DFT results

Q: What does GGA-PBEsol give for a monoclinic ordered Ga₀.₄Al₀.₆As₀.₂Sb₀.₈(010) slab (Cm) (6.4 Å thick) (remark: doubtful)?
A: The work function is 4.9 eV.

Task: estimate the r²SCAN+rVV10 result for a monoclinic VPd₂NiGe₂(100) slab (P2₁/m) (6.2 Å thick).
Answer: work function 4.7 eV